DFT results

crystal	method	remark	log10 of the desorption rate constant in s⁻¹ at 200 °C	log10 of the desorption rate constant in s⁻¹ at 300 °C	log10 of the desorption rate constant in s⁻¹ at 400 °C
HF adsorbed on Mo(111)	detailed balance with unit sticking on rev-vdW-DF2	this method missed its lab check on binding energies	9.0	9.9	10.5